First-principles data

| compound | symmetry | case | theory | remark | result |
|---|---|---|---|---|---|
| monoclinic HfO$_{2}$ | P2$_{1}$/c | Li$_\text{i}$-Ti$_\text{Hf}$, in its lowest form at each charge | hybrid DFT (HSE06) | the supercell may bias an open shell's anisotropy; not checked against measurements | slope of the formation energy with tensile biaxial strain in the (001) plane (charge 0) -1 meV/%; slope of the formation energy with tensile strain under uniaxial stress along [100] (charge 0) -12 meV/% |
| B- and P-doped silica glass with B:P:Si = 3:2:14 (simulated as Si$_{28}$B$_{6}$P$_{4}$O$_{75}$) | - | reaction P=O + H2 → P(H)-OH of one molecule with one P=O bond, lowest found in a search over such bonds | rev-vdW-DF2 on r2SCAN+rVV10 geometries | the same calculation in r2SCAN+rVV10 missed its lab check on reaction energies; the glass is a bond-switching model | reaction energy (from the free gas and the empty glass, negative if favourable) 0.32 eV |
| Si$_{0.5}$Ge$_{0.5}$(100)-(2×1):Cl (one Cl per dimer atom) | - | etch step (*Si)GeCl3 → *SiCl + GeCl2(g) (GeCl2 leaving; once the site has reacted with 2 HCl), at the Ge that starts bonded to Cl at 2.15, Cl at 2.15, Cl at 2.15 and Si at 2.43 Å, whose 2.15 Å bond breaks, whose 2.43 Å bond breaks, 1.22 nm² cell | RPBE//r2SCAN+rVV10 | r2SCAN+rVV10 missed its lab check on barriers; includes the strain of a crowded layer; one random arrangement of the alloy | activation barrier 0.63 eV |
| gas-phase reaction Si(CH3)2(N(CH3)2)2 + Si(OH)3(Si(OH)3) → Si(CH3)2(N(CH3)2)(Si(OH)3) + Si(OH)3(N(CH3)2) | - | second reactant: a molecular model of an oxygen vacancy, which is an Si-Si bond; surface modeled: silica | ωB97X-D3(BJ) | - | Si-Si distance (new bond in the first product) 2.33 Å; Si-Si Mayer bond order (new bond in the first product) 0.89; Hirshfeld charge on the Si at the reaction site in the first product 0.31 e; Si-N distance (new bond in the second product) 1.70 Å; Si-N Mayer bond order (new bond in the second product) 1.18; Hirshfeld charge on the Si in the second product 0.54 e |
| F on O's site in amorphous Ga-Zn oxide (Ga:Zn = 1:5) | - | mean over sites | r2SCAN + transition-state theory | a learned potential made the glass; not checked against measurements; a lower hop is often missed; one hop doesn't show how mobile it is | log10 of the lowest-barrier hop's rate per second (charge +1, F moves to another place, at 100 °C) -4.3; log10 of the lowest-barrier hop's rate per second (charge +1, F moves to another place, at 250 °C) 0.8; log10 of the lowest-barrier hop's rate per second (charge +1, F moves to another place, at 400 °C) 3.5 |
| elementary step Rh(CH$_{2}$CHCH$_{2}$)* + * → Rh* + CH$_{2}$CHCH$_{2}$* on Rh(100) | - | - | optB88-vdW//rev-vdW-DF2 | this method puts whole depositions too far uphill | reaction energy (each species adsorbed separately) -0.08 eV |
| bixbyite In$_{2}$O$_{3}$ | Ia-3 | Te$_\text{O}$ center, net spin 1 μB at charge +5 and 0 μB at charge +4 | r2SCAN + one-dimensional multiphonon theory with HSE06 coupling | one charge is never the lowest (negative U); it has rearranged away from the named sites; an unsure charge correction; one charge would lose its carrier to a band; from an extrapolated curve; other routes probably dominate; depends on where the coupling is taken; such values missed their lab check badly, and real capture can be far faster | direct multiphonon capture cross-section at 300 K (electron capture at charge +5) 1.9e-16 cm² |
| diamond-cubic Ge | Fd-3m | V$_\text{Ge}$-As$_\text{Ge}$, net spin 1 μB at charge -2 and 0 μB at charge -3 | HISS | this method missed its lab check | transition level above valence band (-2/-3) 0.80 eV; transition level below conduction band (-2/-3) 0.26 eV |
| Si(110):H with one H on every atop site | - | band of the antisymmetric Mo-O stretch of O bonded to Mo (one mode per cell) at the reacting site after the step Si-H* + MoO2Cl2 → Si-MoO2Cl* + HCl, 1.3 nm² cell | DFT (PBEsol) | not checked against measurements; another conformer than in r2SCAN+rVV10; a dipole slope is far from the other methods'; the product may have lower forms; rough, from few k-points | infrared intensity (per cell, summed over both in-plane directions) 300 km/mol |
| amorphous Ga-Zn-O with Ga:Zn = 1:2 | - | O atom (bonded to 2 Ga and 2 Zn; 3.57 Å from the defect) at an O vacancy with one H 2.6 Å away (charge -1; as H on metal; the missing O was bonded to 4 Zn; the metals nearest to the vacant site are Zn at 1.5 Å, Zn at 1.6 Å, Zn at 1.8 Å, Zn at 2.1 Å and Zn at 3.5 Å) | DFT (r2SCAN) | such values missed their lab check; a learned potential made the glass; metals trap two of the electrons, and in HSE06 such forms are almost never as stable as charge +1 | quadrupole coupling C_Q of ¹⁷O -3.40 MHz; field-gradient asymmetry η 0.29 |
| (CH$_{3}$)$_{3}$CNH$_{2}$* on CO-precovered Mo(110), 10.7 CO nm⁻² | - | 1.12 nm² cell | optB88-vdW//rev-vdW-DF2 | the same calculation in rev-vdW-DF2 missed its lab check on clean surfaces | adsorption energy (negative if bound) -0.51 eV |
| amorphous Si$_{2}$N$_{2}$O with surface concentrations [NH$_{2}$] = 1.7 nm⁻², [OH] = 3.4 nm⁻² and [NH] = 3.4 nm⁻² | - | etch step (*NH)2(*O)Si(OH) + HF(g) + HF(g) → (*NH)(*O)SiF(OH) + *NH2 + HF(g) (HF breaking the Si-N back bond, with a second HF as the proton's relay), at the Si that starts bonded to O at 1.62, O at 1.66, N at 1.70 and N at 1.73 Å, whose 1.73 Å bond breaks, 1.18 nm² cell | transition-state theory on HSE06-D3(BJ)//r2SCAN+rVV10 | r2SCAN+rVV10 missed its lab check on barriers; a higher saddle may lie on the way; its edge-sharing tetrahedra may be unusually reactive; one patch of a glass that a learned potential made; one site of one small amorphous model; the surface is metastable, as it has a lower form | log10 of the rate constant of crossing the barrier in s⁻¹ (from the adsorbed state, 25 °C) -3.8; log10 of the rate constant of crossing the barrier in s⁻¹ (from the adsorbed state, 250 °C) 3.4; log10 of the rate constant of crossing the barrier in s⁻¹ (from the adsorbed state, 600 °C) 7.2 |
| uncoated RuAl(110) substrate | - | ordered monolayer of the alkyne C12H5F17 (R-C≡CH → RCC* + ½ H2, R = 1H,1H,2H,2H-perfluorodecyl) | rev-vdW-DF2 | this kind of calculation missed its lab check; r2SCAN+rVV10's magnetism here may be an artefact | packing density with the lowest energy per molecule (out of 2.28, 2.66 and 3.19) 2.66 molecules/nm² |
| 4H-SiC | - | Ga$_\text{Si}$-Be$_\text{Si}$, 4H polytype, charge 0, spin 1/2, on the hexagonal site of Si and the hexagonal site of Si, about C1 symmetry, nucleus: Si with 4 C at 1.86 to 1.90 Å, 1.86 Å from the atom with the most spin | r2SCAN on HSE06 geometries | not fully relaxed; probably depends on the cell's size | net spin on the atom (in its Voronoi cell) -0.001 electrons |
| monolayer MoS$_{2}$ with 5.7 O per nm² added | - | recoil ejection of SO2 from the surface, kick along the outward normal to the group SO2 as a whole, which has 2 S-O and 1 S-Mo bonds to the surface and whose S lies 1.18 Å below the highest atom, 1.40 nm² cell at 0 K | DFT (r2SCAN) | - | mean Bader charge of the O bonded to it (before the kick) -1.22 e |
| amorphous CaMgSi2O6 | - | reaction Ca-O + NH3 → Ca-NH2 + H-O of one molecule with one Ca-O bond, at one 2.44 Å bond picked as typical, with the attacked Ca bonded to 5 O, and the leaving O to 1 Si, 1 Mg and 2 Ca at angles of 90°, 95° and 123° to the bond | r2SCAN+rVV10 | a learned potential made the glass | zero-point correction to the energy of the molecule beside the bond before it reacts (relative to the free gas and the empty glass) 0.14 eV |
| aqueous-phase H$_{2}$F$_{3}$⁻ attack cleaving the B–O linkage of a B(OH)F-OSi(OH)$_{3}$ cluster representing borosilicate glass | - | 3 further explicit waters, etchant at 1 mol/L, associative path | PBE0-D3(BJ)/SMD//B3LYP-D4 | this method missed its lab check; the change with temperature is unreliable; rough, as its top isn't a saddle | log10 of the Eyring rate per bond in s⁻¹ (80 °C, 1 mol/L of etchant) 6.8 |
| Ru | P6$_{3}$/mmc | randomly distributed Ti_Ru substitutional defects, 12.0 per 100 lattice sites, atoms at rest, averaged over directions | r2SCAN + Kubo-Greenwood on PBEsol geometries | - | residual resistivity 45.9 μΩ cm; residual resistivity per defect concentration 3.8 μΩ cm per % of sites |
| reaction Pt(CH3)3(Cp)* → Pt(cyclo[CCHCHCHCH])(CH3)3* + H* on Si-terminated PtSi(011) (axes b < a < c) precovered with 3.8 N(CH3)2 per nm² | - | 1.58 nm² cell | RPBE//rev-vdW-DF2 | the reactant is unbound in this method, so this means little | activation barrier from the adsorbed reactant 2.13 eV |
| Si dangling bond (backed by three O) with added NH2 near the interface of nitrided SiO2 on Si(001) | - | 5.9 Å into the amorphous SiO2 from interface 1 | HISS | one site in one model; the site was built around H, so may be tight; a lower structure may be missing; not checked against measurements | binding energy (positive if bound) relative to a free NH2 radical (charge 0 before and after) 4.29 eV; binding energy (positive if bound) relative to a free NH2 radical (Fermi level at the VBM of Si) 3.90 eV; binding energy (positive if bound) relative to a free NH2 radical (Fermi level at mid-gap of Si) 4.29 eV; binding energy (positive if bound) relative to a free NH2 radical (Fermi level at the CBM of Si) 4.29 eV |
| amorphous Ga-Zn-O with Ga:Zn = 2:1 | - | O atom (bonded to 2 Ga and 2 Zn at 1.90 to 2.09 Å), defect-free, quenched sample 8 | LAK on r2SCAN geometries | such values missed their lab check; a learned potential made the glass | quadrupole coupling C_Q of ¹⁷O -2.05 MHz |
| hexagonal La$_{2}$O$_{3}$ | P-3m1 | Mn$_\text{La}$ center, charge +1, spin 3/2, about Cs symmetry | hybrid DFT (HSE06) | this charge is never the stable one | net spin on all the La atoms 0.03 electrons; net spin on all the Mn atoms 2.81 electrons; net spin on all the O atoms 0.16 electrons |
| iron cluster (n = 2) on a bare TaC(100) substrate | - | lowest flat-lying form | r2SCAN+rVV10 | - | shortest Fe-Fe distance within the cluster 2.51 Å; shortest distance to a surface C atom 1.86 Å; net Bader charge on the cluster 0.26 e; net Hirshfeld spin moment on the cluster 6.4 μB; adhesion energy against the free cluster frozen in this shape (positive if bound) 5.43 eV |
| monoclinic Ga$_{2}$O$_{3}$ | - | O$_\text{i}$-Sn$_\text{Ga}$, charge 0, spin 1/2, on the Ga site with 6 O at a mean 2.00 Å, about C1 symmetry, nucleus: O with 2 Ga at 2.01 to 2.22 Å, 2 O at 2.11 to 2.15 Å and 1 Sn at 2.20 Å, part of the defect and with the most spin | r2SCAN on HSE06 geometries | this charge is never the stable one; in a test radical the isotropic part was over 25% off the all-electron value | isotropic ¹⁷O hyperfine coupling a -76.7 MHz; axial ¹⁷O hyperfine coupling b (A∥ = a + 2b) -104 MHz |
| clean Al(111) | - | reaction OMe* → O* + CH3* (ligand's decomposition on a metal; following MeOH → OMe* + H), 1.10 nm² cell | rev-vdW-DF2//r2SCAN+rVV10 | not checked against measurements | reaction energy -1.76 eV |
| amorphous In-Ga-Zn-O (In:Ga:Zn = 2:1:1) | - | O atom (neighbours In at 2.03 Å (which has 5 O), In at 2.10 Å (6 O), In at 2.12 Å (6 O)), defect-free, quenched sample 6, 1 eV broadening, energy scale calibrated to ZnO's measured peak | r2SCAN with half a core hole | not checked against measurements; a learned potential made the glass | peak cross-section of the O K-edge absorption (1st of 3 peaks) 1.24 Mb; peak cross-section of the O K-edge absorption (2nd of 3 peaks) 0.96 Mb; peak cross-section of the O K-edge absorption (3rd of 3 peaks) 0.49 Mb |
| amorphous In-Ga-Zn-O (In:Ga:Zn = 1:2:1) | - | O atom (bonded to 2 In and 1 Zn; 3.40 Å from the defect) at an O vacancy (charge +2; the missing O was bonded to 2 In and 1 Ga; nearest metals Ga at 2.4 Å, In at 2.4 Å, In at 2.4 Å, Zn at 3.0 Å and In at 3.6 Å) | HSE06 on r2SCAN geometries | such values missed their lab check; a learned potential made the glass | quadrupole coupling C_Q of ¹⁷O -5.10 MHz |
| the aqueous cleavage of the Si-Si bond of SiH2(OH)-Si(SiH3)2GeH3 (a cluster model of SiGe) by HF2⁻ | - | 3 further explicit waters, etchant at 1 mol/L, associative path | ωB97M-V/C-PCM//B3LYP-D4 | this method missed its lab check; the change with temperature is unreliable; rough, as its top isn't a saddle | log10 of the Eyring rate per bond in s⁻¹ (80 °C, 1 mol/L of etchant) 1.5 |
| amorphous In-Ga-O with In:Ga = 2:1 | - | O atom (bonded to 3 In and 1 Ga at 1.84 to 2.34 Å), defect-free, quenched sample 5 | r2SCAN with semicore states | such values missed their lab check; a learned potential made the glass | quadrupole coupling C_Q of ¹⁷O 2.40 MHz |
| atomic H on AlCl-precovered (5.5 nm⁻²) Al/Co-terminated CoAl(110) | - | 0.91 nm² cell | rev-vdW-DF2 | this method missed its lab check on clean surfaces | formation energy (against H2(g)) -0.69 eV; change in adsorption energy from the clean surface (positive if weaker) 0.05 eV |
| the aqueous cleavage of the Zn-O bond of Zn(OH)(H2O)2-OZn(OH)(H2O)2 (a cluster model of an oxide of In, Ga, Zn or Sn, such as IGZO or ITO) by HBr | - | 3 further explicit waters, etchant at 1 mol/L, its parts already together, a path on which the metal first binds the new group | ωB97M-V/SMD//B3LYP-D4 | this method missed its lab check; the metal has fewer neighbors than in many solids, so may react far more easily than its film; the metal may hold too few waters; ωB97M-V's barriers on metals are below measured ones; forms with a further bridge, which can be much lower, were left out | gas-phase electronic part of the Gibbs energy barrier at 25 °C -1.5 kJ/mol; continuum solvation part of the Gibbs energy barrier at 25 °C 43.6 kJ/mol; zero-point part of the Gibbs energy barrier at 25 °C 0.5 kJ/mol; thermal enthalpy part of the Gibbs energy barrier at 25 °C -3.9 kJ/mol; entropic (-TΔS) part of the Gibbs energy barrier at 25 °C 6.2 kJ/mol |
| reaction Al(acac)Cl* → Al(acac)* + Cl* on Al-terminated Ni2Al3(10-11) | - | acac: acetylacetonate | RPBE//rev-vdW-DF2 | this method puts whole depositions too far uphill | reaction energy (each species adsorbed separately) 0.35 eV |